Computed values

r2SCAN gives GaAl₃As₂PSb (space group Cm, no. 8) a V/N of 23.7 Å3/atom. r2SCAN predicts that PbCd2S3 (space group Imm2) (+3% uniaxial strain along [001]) has a V/N of 28.5 Å3/atom. PET-OMAD-S (machine-learned potential) predicts that RuRhPt₂ (space group P4/mmm, no. 123) has a V/N of 14.2 Å3/atom. PET-OMat-S (machine-learned potential) predicts that Ba₃SrAg₄P₂As₂ (space group Cm, no. 8) has a V/N of 26.9 Å3/atom. PBEsol gives BaRh₃Sn₂ (space group P6/mmm, no. 191) a V/N of 20.5 Å3/atom. mBEEF gives In₃AlPSb₃ (space group R3m, no. 160) a V/N of 31.1 Å3/atom. PBEsol gives V₈Au (space group I4/mmm, no. 139) (+1% isotropic strain within the (001) plane) a V/N of 13.5 Å3/atom. MACE-MPA-0 (machine-learned potential) predicts that Bi12SnO20 (space group I23) (-3.6% uniaxial strain along [111]) has a V/N of 16.8 Å3/atom.